| compound | symmetry | functional | result |
|---|---|---|---|
| Mn2CoZn | P4mm | LAK | density of states within about 0.2 eV of the Fermi level 0.621 states/eV per atom; mean Fermi velocity 3.111 10⁵ m/s; spin polarisation near the Fermi level -45.99 %; largest spin moment on one atom 3.924 μB |
| AlIn2Y3 | P4/mmm | AM05 | density of states within about 0.2 eV of the Fermi level 0.543 states/eV per atom |